{"formula": "α-quartz SiO2", "case": "C–C defect pair (C_O–C_O), charge -1, C1 symmetry, local vibrational mode: the 2nd highest of 2, shared by the defect's C and C, in a phonon gap", "xc": "DFT-r2SCAN", "remark": "its lab check passed, but had no case like this", "harmonic wavenumber [cm-1]": 946, "harmonic wavenumber (³⁰Si in place of ²⁸Si at a Si 1.80 Å from the defect's C) [cm-1]": 942}
{"formula": "H-passivated Si(100)-2×1 surface made up of H–Si–Si–H dimers", "case": "band of the bend of SiH bonded to three Si (4 modes per cell) at the reacting site after the step Si-H* + Hf(NEtMe)4 → Si-Hf(NEtMe)3* + HNEtMe, slab model with a cell area of 1.2 nm²", "xc": "rev-vdW-DF2", "remark": "the product may have lower forms", "harmonic wavenumber (intensity-weighted mean) [cm-1]": 594}
{"formula": "β-Si3N4", "sg": "P63/m", "case": "B on Si's site next to interstitial H, charge 0, C1 symmetry, local vibrational mode: the highest of 4, mainly a stretch of N-H", "xc": "RPBE at r2SCAN's lattice", "harmonic wavenumber [cm-1]": 3224}